DFT results

Formula & Symmetry & System & Theory & Result \\
\hline
B2 magnesium oxide & - & - & RPA@r2SCAN & ΔE (vs. P63/mmc phase) 741.7 meV/atom \\
Hf3TiN4 & I4/mmm, No. 139 & - & r2SCAN meta-GGA & formation enthalpy -1.89 eV/atom \\
Sc2InAlN4 & R3m, No. 160 & biaxial ε_∥ = +1.5%, (0001) plane & r2SCAN meta-GGA & unit-cell parameter a 3.192 angstrom; lattice constant c 30.55 angstrom; ρ_calc 5.317 g/cm³; avg. NN distance r_NN 2.215 angstrom; minimum distance from N to its nearest neighbors 2.140 angstrom; longest N bond length in the first coordination shell 2.332 angstrom \\
Sr2BiInS5 & Cmc2_1, No. 36 & - & AM05 & harmonic mean of the directional hole effective masses 0.691 mₑ \\